First-principles data

We ran binary-encounter-Bethe (BEB) theory on G0W0 levels//ωB97X-D3(BJ) on gaseous AlMe(OMe)2 (name: dimethoxo(methyl)aluminium) (remark: not checked against measurements) and found that its electron energy at the ionization cross section maximum is 77 eV. When N on O's site near the interface of amorphous SiO2 on amorphous InGaZnO4 (3.0 Å into the amorphous InGaZnO4 from interface 1, at a site bonded to 1 Ga + 1 In + 2 Zn) is calculated with HISS (remark: one site in one model; a metastable level in HSE06; includes a wider rearrangement of the stack; not converged with the cell's size; its depth differs with its charge; the same calculation in HSE06 missed its lab check), the (+2/+1) charge transition level above the a-InGaZnO4 VBM is 1.63 eV. When orthorhombic antipolar Hf0.5Zr0.5O2 (space group No. 61, Pbca) containing uncompensated oxygen vacancies on 3.12% of the O sublattice (on a (111) polar-phase template at +2% epitaxial strain, in its own energetically favored orientation, one Hf16Zr16O62 quasirandom configuration) is calculated with r2SCAN+rVV10 (remark: not checked against measurements), the pseudocubic short-axis length is 5.071 Å, the intermediate axis length of the pseudocubic unit cell is 5.084 Å and the longest pseudocubic lattice constant is 5.284 Å. When the reaction Si-Si + NH3 → Si-NH2 + H-Si of one molecule with one Si-Si bond in Si-rich hydrogenated amorphous silicon nitride (a-SiN:H, 13 at.% H, Si52N56H16 supercell) (bond length 2.37 Å (site chosen for a low product energy), attacked Si bonded to 3 N and 1 Si, leaving Si bonded to 3 N and 1 Si, angles to the bond 98°, 98° and 117°) is calculated with transition-state theory on r2SCAN+rVV10 (remark: not checked against measurements; the glass is a bond-switching model; other bonds change too; no tunnelling or back reaction), the log₁₀ k_eff (effective rate per bond in s⁻¹, equilibrium with 1 bar gas, 400 °C) is -18.6 and the log₁₀ k_eff (effective rate per bond in s⁻¹, equilibrium with 1 bar gas, 900 °C) is -8.7. We ran PBEsol on r2SCAN+rVV10 geometries on a shorted capacitor of polar (Pca21) HfO2 (001) between W(110) electrodes (8 cation planes thick, bcc W strained to fit the film, abrupt single-domain model, polarization counted from cubic fluorite, with 1/2 O removed and 1/2 N added for each outermost cation at its top interface, polarized away from the top interface) (remark: not checked against measurements) and found that its out-of-plane electric field in the film (negative when opposite to the polarization) is 3.0 MV/cm. We ran r2SCAN+rVV10 on the band of the antisymmetric Mo-Cl stretch of Cl bonded to Mo (mixed with the motion of the slab's own bonds; 2 modes per cell) at the reacting site after the step Si-H* + MoOCl4 → Si-MoOCl3* + HCl on H-passivated Si(100)-2×1 surface made up of H–Si–Si–H dimers (1.2 nm² surface cell) (remark: the product may have lower forms; less sure, as it couples to atoms that were held) and found that its harmonic wavenumber of the lowest mode in the band is 360 cm⁻¹ and its harmonic wavenumber of the highest mode in the band is 382 cm⁻¹. We ran r2SCAN on HSE06 geometries on the Cl_O-La_Zr complex in monoclinic ZrO2 (P2_1/c) (charge -1, spin 1/2, on the O site with 3 Zr at a mean 2.09 Å, about C1 symmetry, nucleus: O with 4 Zr at 2.11 to 2.38 Å, 2.13 Å from the atom with the most spin) and found that its integrated spin magnetization in the atom's Voronoi volume is 0.063 electrons. We ran r2SCAN meta-GGA on an O atom (bonded to 2 In and 2 Zn; 3.76 Å from the defect) at an O vacancy (charge +2; the missing O was bonded to 1 In and 2 Zn; nearest metals Zn at 2.0 Å, Zn at 2.1 Å, In at 2.2 Å, Zn at 3.4 Å and Zn at 3.6 Å) in amorphous In-Zn oxide (In:Zn = 1:1) (remark: such values missed their lab check; a learned potential made the glass) and found that its nuclear quadrupole coupling constant C_Q of ¹⁷O is 2.39 MHz and its ηQ is 0.84. We ran HSE06 hybrid DFT on the Zn_Al-H_i complex in AlN (charge -1, spin 1/2, about Cs symmetry, nucleus: Al with 4 N at 1.88 to 1.91 Å and 1 H at 1.96 Å, 1.96 Å from the atom with the most spin, mean of 2 alike) (remark: this charge is never the stable one; the isotropic part lacks core polarization) and found that its smallest-magnitude principal value of the ²⁷Al hyperfine tensor is -12.4 MHz, its intermediate-magnitude principal component of A(²⁷Al) is -17.0 MHz and its principal ²⁷Al hyperfine coupling of largest magnitude is -17.1 MHz. When Mg+Mo co-substituted HfO2 with the tetragonal P42/nmc structure (cation-site fractions: 3.12% Mg, 3.12% Mo) (fully relaxed, single Hf30MgMoO64 SQS) is calculated with r2SCAN+rVV10 (remark: the cell is held, and may deform if free), the average transverse effective charge Z*T of Mg is 2.32 e, the average transverse effective charge Z*T of Hf is 5.27 e, the average transverse effective charge Z*T of Mo is 5.76 e and the average transverse effective charge Z*T of O is -2.60 e. We ran r2SCAN meta-GGA on near-interface V_O in a HfO2/SiO2/Si(001) heterostructure (3.6 Å into the amorphous HfO2 from interface 3, the second interface of SiO2 with HfO2, at a site bonded to 3 Hf, Fermi level at the VBM of Si, against O2 molecules) (remark: one site in one model; not checked against measurements) and found that its ΔEf, charge state +1 is 6.24 eV and its ΔEf, charge state 0 is 6.57 eV. When the recoil ejection of N from the surface of (110)-oriented molybdenum with 10.7 × 10¹⁴ nitrogen atoms/cm² added to its bare surface (N bonded to 3 Mo atoms of the slab and 0.33 Å lower than the highest atom, initial velocity along the outward normal, 0.84 nm² supercell, T = 0 K) is calculated with PBEsol on r2SCAN geometries (remark: the same calculation in r2SCAN missed its lab check on differences between elements' cohesive energies), the energy cost of removing a neutral nitrogen atom with all atomic positions fixed is 7.87 eV.